{"compound": "bixbyite In2O3", "space_group": "Ia-3", "system": "vacancy of In next to a vacancy of O, charge 0, spin 1/2, on the In site with 6 O at a mean 2.19 Å, about C1 symmetry, nucleus: In with 6 O at 2.13 to 2.25 Å, 2.25 Å from the atom with the most spin", "method": "PBEsol on HSE06 geometries", "remark": "this charge is never the stable one", "net unpaired spin inside the atomic Voronoi polyhedron [electrons]": -0.006}
{"compound": "reaction of HF with InCl₂(NH₂)(H₂O) in water to give NH₃ and InFCl₂(H₂O)", "system": "1 mol dm⁻³ in pure water, undissociated forms, no explicit solvent", "method": "ωB97M-V/SMD//B3LYP-D4", "remark": "checked against only a few measurements; the continuum hydrates HF too weakly", "free-energy change ΔG from reactants to products at 25 °C [kJ mol⁻¹]": 7.2, "Δ_rE (electronic) [kJ mol⁻¹]": 11.0}
{"compound": "bare Co(0001) slab", "system": "reaction Ti(NMe2)4 → C8H23N4Ti* + H* (by C-H scission; Ti(NMe2)4 = tetrakis(dimethylamido)titanium), 0.84 nm² slab cell, gas phase at 10 Pa", "method": "transition-state theory on optB88-vdW//r²SCAN+rVV10", "remark": "r2SCAN+rVV10 missed its lab check on sticking probabilities; crowded by its periodic images; with estimated vibrations", "Arrhenius E_a of the reaction from the adsorbed state at 250 °C [eV]": 0.44, "log10 of the first-order rate constant for reaction of the adsorbed species, in s⁻¹, at 250 °C": 8.5, "log10 of the reverse rate constant in s⁻¹ at 250 °C": 7.3, "log10 of the reactive sticking probability at 250 °C": 0.0}
{"compound": "interstitial O near the interface of amorphous HfO2 on amorphous InGaZn4O7", "system": "4.3 Å into the amorphous HfO2 from interface 1, bonded to 2 Hf + 1 O at charge +2, bonded to 3 Hf at charge -2", "method": "hybrid DFT (HSE06)", "remark": "one site in one model; the glass itself may hold the carrier; not converged with the cell's size; this method missed its lab check; includes rebonding", "ΔQ between the relaxed geometries of charge states +2 and +1 [amu^½ Å]": 32.2}
{"compound": "methylated amorphous SiO₂ with 2.8 × 10¹⁴ Si-CH₃/cm² and 1.4 × 10¹⁴ OH/cm² (SiOCH model)", "system": "reaction OH* + nPrCOOH → C4H7O2* + H2O (nPrCOOH = butanoic acid), cell footprint 1.45 nm²", "method": "r²SCAN+rVV10", "remark": "not checked against measurements; one patch of a glass that a learned potential made; the slab may have a lower form", "reaction energy before product desorption, relative to the separated reactants [eV]": -0.45, "overall energy change of reaction from isolated reactants to isolated products [eV]": -0.05, "energy required to desorb the gaseous product [eV]": 0.40}
{"compound": "non-crystalline In-Ga oxide of metal composition In:Ga = 3:1", "system": "In atom (neighbours O at 2.17, 2.17, 2.23, 2.24, 2.27 and 2.62 Å; H at 2.00 Å; nearest metal In at 3.29 Å; 2.0 Å from the defect) at an O vacancy holding one H (charge +1; as H on metal; the missing O was bonded to 3 In; nearest metals In at 2.0 Å, In at 2.1 Å, In at 2.2 Å, In at 3.7 Å and In at 3.7 Å)", "method": "LAK on r²SCAN geometries", "remark": "such values missed their lab check, which had only other elements; a learned potential made the glass", "indium-115 quadrupolar coupling C_Q [MHz]": 120, "asymmetry parameter of the nuclear quadrupole interaction": 0.79}
{"compound": "Si (Fd-3m) with In on 1.56% of the Si sites (7.7×10²⁰ cm⁻³)", "system": "periodic array of neutral dopants, at the undoped r2SCAN lattice, no spin-orbit coupling", "method": "LAK on r²SCAN geometries", "remark": "the same calculation in HSE06 missed its lab check", "rigid-band optical mass of the undoped host at the same hole density [m₀]": 0.380, "unscreened ħω_p (undoped host, rigid bands, same hole concentration) [eV]": 1.68}
{"compound": "Mo(110) with 3.6×10¹⁴ F/cm² on its terrace", "system": "etch step *MoO2F + *F → MoO2F2(g) (the Mo is an adatom, and takes F from the terrace), simulation cell with a 1.12 nm² cross-section parallel to the surface", "method": "r²SCAN+rVV10", "remark": "not checked against measurements", "ΔE_des of the gaseous product [eV]": 4.37, "negative of the adsorption energy of the gaseous product in its most stable adsorbed form found [eV]": 4.56}
{"compound": "amorphous In-Ga-Zn oxide (In:Ga:Zn = 2:1:1)", "system": "O atom (bonded to 2 In and 2 Zn; to 3 In and 1 Zn without the defect; 3.01 Å from the defect) at an O vacancy holding two H (charge 0; as two H on metals; the missing O was bonded to 3 In and 1 Zn; nearest metals In at 2.0 Å, In at 2.2 Å, In at 2.3 Å, Zn at 3.1 Å and Ga at 3.6 Å)", "method": "DFT (r2SCAN)", "remark": "not checked against measurements; a learned potential made the glass; with the core hole its sign may differ", "initial-state ΔBE(O 1s) vs. the O mean in the defect-free film [eV]": 0.04, "O 1s binding energy shift in the initial-state approximation, relative to the same atom without the defect [eV]": 0.27}
{"compound": "CsCl-type LiAg", "space_group": "Pm-3m", "method": "r²SCAN + SOC", "remark": "not checked against measurements", "resistivity–mean free path product, constant-λ approximation [×10⁻¹⁶ Ω m²]": 9.87}
{"compound": "Pca2₁ ZrO₂", "system": "(001) thin film under -3% biaxial strain", "method": "r²SCAN+rVV10", "remark": "not checked against measurements", "one third of the trace of the static dielectric tensor at fixed strain": 22.8, "κ along the surface normal of the film (static, fixed strain)": 25.7, "tr(ε_∞)/3": 5.08, "low-frequency dielectric constant along [100], the long axis, at constant strain": 19.6, "clamped static relative permittivity along b": 23.3, "static relative permittivity ε_r along the polar c-axis at constant strain": 25.7}
{"compound": "bare W(110)", "system": "Mo(CO)6 adsorbed on a full inhibitor layer of 2,2,6,6-tetramethyl-3,5-heptanedione (enol) (bound by Hthd → C11H19O2* + ½ H2; 1.3 per nm²), less one molecule per cell,, 1.48 nm² cell", "method": "transition-state theory on rev-vdW-DF2//r²SCAN+rVV10", "remark": "not checked against measurements; the adsorbed molecule has taken so much charge that it has all but reacted; with estimated vibrations", "activation energy of non-dissociative desorption at 250 °C (Arrhenius) [eV]": 5.05, "log10 of the rate coefficient for molecular desorption in s⁻¹ at 150 °C": -40.6, "log10 of the rate coefficient for molecular desorption in s⁻¹ at 250 °C": -29.1, "log10 of the rate coefficient for molecular desorption in s⁻¹ at 350 °C": -21.3}
{"compound": "Rh(CF3C(O)CC(CF3)O) adsorbed on Rh(211)", "method": "optB88-vdW//rev-vdW-DF2", "remark": "the same calculation in rev-vdW-DF2 missed its lab check", "formation energy referenced to solid Rh and gas-phase H₂O, CH₄, HF and H₂ [eV]": 8.63}
{"compound": "gallium arsenide", "system": "arsenic on the gallium site (As_Ga), charge +1, spin 1/2, about Td symmetry, nucleus: Ga with 4 As at 2.45 to 2.46 Å, 4.63 Å from the atom with the most spin, mean of 12 alike", "method": "DD-PBE0 on HSE06 geometries", "net unpaired spin inside the atomic Voronoi polyhedron [electrons]": 0.000}
{"compound": "MoO₂Cl₂ adsorbed on the hydroxylated (101̄0) surface of wurtzite ZnO carrying 3.0 terminal OH, 3.0 bridging OH and 3.0 H₂O per nm²", "system": "coverage 0.75 per nm², reacted: split into MoO3HCl (with OH from the surface, unbound) and Cl (on Zn), 1 Mo-Cl bond opened", "method": "rev-vdW-DF2//r²SCAN+rVV10", "remark": "not checked against measurements; other products may be lower", "reactive chemisorption energy, gas-phase reference (negative = exothermic) [eV]": -1.31}
{"compound": "α-molybdenum disilicide", "system": "chromium atom occupying a molybdenum lattice site (Cr_Mo)", "method": "DFT (PBEsol)", "remark": "not checked against measurements", "minimum principal component of the elastic dipole tensor (positive = expansive) [eV]": -6.5, "middle principal value of the elastic dipole tensor P_ij (positive = expands the crystal) [eV]": -5.7, "elastic dipole tensor, max. principal value (> 0 for expansion) [eV]": -5.7}
{"compound": "reaction SiOC(CH3)(CHC(CH3)(O))* → acac* + Si* on Ni/Si-terminated NiSi(010) (axes b < a < c)", "system": "acac: acetylacetonate", "method": "harmonic transition-state theory on optB88-vdW//rev-vdW-DF2", "remark": "the same calculation in rev-vdW-DF2 missed its lab check on barriers", "log10(k_1/s⁻¹), forward step, T = 200 °C": 2.7, "log10(k_1/s⁻¹), forward step, T = 300 °C": 4.5, "log10(k_1/s⁻¹), forward step, T = 400 °C": 5.8, "300 °C reverse rate constant per site at unit coverages, log10(k/s⁻¹)": 1.5}
{"compound": "Ba-doped rutile TiO₂ with 1 Ba replacing Ti and 2 interstitial H per 8 formula units", "system": "lowest-energy configuration found, relaxed to zero stress, space group Cm, parent rutile axes with a ≤ b", "method": "DFT (PBEsol)", "remark": "not checked against measurements; the rutile cell is partly reconstructed", "a [angstrom]": 4.941, "lattice constant b [angstrom]": 5.188, "c-axis length [angstrom]": 2.979, "volume per f.u. [Å^3]": 37.34, "largest deviation of α, β or γ from 90° [degrees]": 12.1}
{"compound": "reaction Ni(Me-amd)2(g) + 2 SiH4(g) → NiSi2(s) + 2 CH3NC(CH3)NCH2(g) + 5 H2(g)", "system": "Me-amd: N,N'-dimethylacetamidinate", "method": "r²SCAN+rVV10//rev-vdW-DF2", "remark": "this method missed its lab check, putting depositions too far uphill", "ΔE_elec of reaction [eV]": 0.71, "reaction Gibbs energy at 200 °C with all gaseous species at partial pressures of 1 bar [eV]": -2.04, "reaction Gibbs energy at 300 °C with all gaseous species at partial pressures of 1 bar [eV]": -2.53, "reaction Gibbs energy at 400 °C with all gaseous species at partial pressures of 1 bar [eV]": -3.02}
{"compound": "reaction of H₂O₂ with Si(OH)(GeH₃)₂(SiH₃) in water to give H₂O and Si(OH)(GeH₃)₂(OSiH₃)", "system": "1 mol dm⁻³ in pure water, undissociated forms, no explicit solvent", "method": "LC-ωPBE-D3(BJ)/SMD//B3LYP-D4", "remark": "checked against only a few measurements", "free-energy change ΔG from reactants to products at 25 °C [kJ mol⁻¹]": -507.6}
{"compound": "La atom dissolved interstitially in amorphous ZrO₂", "system": "q = +3, mean over supercells", "method": "r²SCAN+rVV10 on r²SCAN geometries", "remark": "not checked against measurements; a learned potential made the glass; a lower path may be missing; a saddle is unconfirmed", "barrier for 10 Å migration out of its deepest site [eV]": 6.75}
{"compound": "Al₂NiSc", "space_group": "Cmcm", "method": "RPBE + Boltzmann transport", "remark": "the same calculation in r2SCAN missed its lab check", "electrical resistivity due to phonon scattering at 295 K, current along a [micro-ohm cm]": 13.4, "b-axis phonon-limited resistivity at 295 K [micro-ohm cm]": 24.0, "electron-phonon resistivity at 295 K along [001] [micro-ohm cm]": 28.1, "directionally averaged electron-phonon resistivity at 295 K [micro-ohm cm]": 19.7}
{"compound": "m-hafnia", "system": "iridium interstitial defect (Irᵢ), total spin moment of 1 μB in the 0 charge state and 0 μB in the -1 charge state, with a metastable structure in the 0 charge state", "method": "DD-r²SCAN", "remark": "one charge is never the lowest (negative U); such values missed their lab check", "spectral width of the emission at T = 0 K (e⁻ capture, initial q = 0) [eV]": 0.52}
{"compound": "hydrogenated amorphous silicon, with 10% H (modelled as H12Si108)", "system": "reaction Si-H + H2 → Si-H + H2 of one molecule with one Si-H bond, at one 1.49 Å bond picked for a low transition state, with the attacked Si bonded to 2 H and 2 Si, and the leaving H to 1 Si", "method": "rev-vdW-DF2 on r²SCAN+rVV10 geometries", "remark": "the same calculation in r2SCAN+rVV10 missed its lab check on reaction energies; a learned potential made the glass; some cells of the glass have a lower form; an exchange, so it measures only a rearrangement of the glass", "ΔE_r (free gas + empty glass → reacted glass + free gaseous byproduct, < 0 if favorable) [eV]": 0.00}